Calculated properties

2H-AlAuO$_{2}$ (P6$_{3}$/mmc, No. 194) by DFT (r2SCAN) => computed smallest direct gap 2.186 eV